MoVN (P3m1, trigonal), same cell size and shape as TiVN / GGA-PBEsol / DOS within ~0.2 eV of E_F: 0.742 states/eV per atom / average band velocity magnitude at E_F: 4.720 10⁵ m/s / polarization-averaged intraband plasma energy: 6.624 eV / free-carrier plasma energy in the ab plane: 6.400 eV / unscreened plasma frequency along c: 7.052 eV / direction-averaged ρλ: 5.829 10⁻¹⁶ Ω m²
gamma''-NbNi₃, uniaxial [001] strain of +2% / HSE06 hybrid DFT / DOS within ~0.2 eV of E_F: 0.271 states/eV per atom / average band velocity magnitude at E_F: 5.998 10⁵ m/s / strain energy per atom: 3.304 meV per atom / uniaxial stress (tension positive): 4.543 GPa